Compound; Theory; Remark; Relative energy (fluorite-type polymorph taken as zero) [meV per atom]
tetragonal HfO₂; GGA-PBE; doubtful: it includes the strain energy of another functional's geometry; -25.49